First-principles data

YScCu in P31m, neutral Y vacancy, 27-atom cell, from the pure elements / PET-MAD-S 1.6 (machine-learned potential) / energy of formation 2.43 eV